Simulation summary

* Zn4NiCuGa2 (P4/mmm, tetragonal): MS1 (remark: doubtful: it includes the strain energy of another functional's geometry) formation energy 0.0 eV/atom
* Ru3Te4 (R-3m, rhombohedral): rev-vdW-DF2 formation energy 0.1 eV/atom
* KLiCdS2 (C2/m, monoclinic): DFT-LDA formation energy -1.1 eV/atom
* CrBO4 (I-4): WC formation energy -2.0 eV/atom
* CsPbSb (P63mc): vdW-DF-C09 formation energy -0.4 eV/atom
* TiVN2 (R-3m): MACE-MPA-0 (machine-learned potential) formation energy -1.4 eV/atom
* MnRu2Li (Fm-3m, cubic): RPA@PBEsol (remark: not the ground state; doubtful: it includes the strain energy of another functional's geometry) formation energy 0.2 eV/atom
* Pt2NiZn (Pmmm, orthorhombic), spins ferromagnetic: r²SCAN-L formation energy -0.3 eV/atom
* Cu2SnSiP4 (Ama2, orthorhombic): N12 (remark: doubtful: it includes the strain energy of another functional's geometry) formation energy 0.0 eV/atom
* Sc2HfIn (P4/mmm, tetragonal): r2SCAN meta-GGA formation energy -0.3 eV/atom
* ScSF (Pmmn, orthorhombic): SevenNet-l3i5+D3(BJ) (machine-learned potential) formation energy -2.8 eV/atom
* Mg2Sn2HgTe5 (Cm, monoclinic): PET-OMAD-S (machine-learned potential) formation energy -0.4 eV/atom
* CdSn5Te6 (C2/m, monoclinic): BLYP formation energy -0.3 eV/atom
* ordered Fe3Ga0.5Al0.5 (P4/mmm, tetragonal): HSE06 hybrid DFT (remark: doubtful: it relaxed to a cell whose proportions differ from the given one's by over 8%) formation energy -0.1 eV/atom
* Mg4Rh2PtAu (R-3m, rhombohedral): r2SCAN meta-GGA formation energy -0.7 eV/atom
* SrBi2S4 (Cmcm, orthorhombic): PET-MAD-S 1.6 (machine-learned potential) formation energy -1.0 eV/atom